First-principles data

Compound & Space group & System & Theory & Remark & Result \\
\hline
LaPtSbO$_{6}$ & P312 & (11-20) surface, 5.3 Å film & HSE06 & - & E$_{vac}$ − E$_{CBM}$ 4.63 eV \\
Pd$_{2}$AuSi$_{4}$ & R-3m & - & WC & - & N(E) within ~0.4 eV of E$_{F}$ 0.317 states/eV per atom \\
La$_{2}$Pd$_{3}$TiGe$_{4}$ & C222 & - & BEEF-vdW & - & N(E) within ~0.4 eV of E$_{F}$ 0.527 states/eV per atom \\
Y$_{8}$NSe$_{3}$S$_{3}$ & R-3m & neutral vacancy on the Y sublattice (V$_\text{Y}$) (5-fold site), 30-atom cell, from the pure elements & r2SCAN+SOC & doubtful: it includes the strain energy of another functional's geometry & defect formation enthalpy ΔH$_{f}$ 1.64 eV \\
Zn$_{4}$P$_{2}$BrCl & I-4 & - & SevenNet-0 (machine-learned potential) & - & maximum phonon frequency at Γ (simulation cell) 331.1 1/cm; formation energy referenced to the I-42d phases of Zn$_{2}$PBr and Zn$_{2}$PCl 2.253 meV atom⁻¹ \\
A15 Ti$_{3}$Ir & - & - & mBEEF & - & N(E) within ~0.4 eV of E$_{F}$ 1.281 states/eV per atom \\
Ag$_{3}$GeS$_{4}$ & Pmn2$_{1}$ & (010) surface, 13.6 Å film & HSE06 & - & computed energy gap 0.00 eV \\
CoCrP$_{2}$ & Pmc2$_{1}$ & neutral O interstitial defect (O$_\text{i}$), 32-atom cell & PBEsol & - & N(E) within ~0.4 eV of E$_{F}$ 0.690 states/eV per atom; spin polarization near the Fermi level -2.18 %; total magnetization of the cell 5.046 μB; largest single-site spin moment (m$_{max}$) 0.873 μB \\
La$_{3}$CuSnS$_{7}$ & P6$_{3}$ & Cl substituting for S (Cl$_\text{S}$) (site 3 of 3), 1 in 28 & r²SCAN & - & a-axis lattice constant 10.20 angstrom; cell length c 6.379 angstrom; average distance from the dopant site to its nearest neighbor 2.345 angstrom; change in cell volume per atom 1.212 % \\
Cu$_{4}$Ni & I4/m & - & EAM (force field) & - & volume per atom 11.7 Å3/atom \\
TiMnGaC & P63mc & (10-10) surface, 12.8 Å film & PBEsol & doubtful & largest single-site spin moment (m$_{max}$) 2.372 μB \\
AlN & Fm-3m & Se substituting for Al (Se$_\text{Al}$), 1 in 27 & r2SCAN-L & - & total magnetization of the cell 1 μB; largest single-site spin moment (m$_{max}$) 0.404 μB \\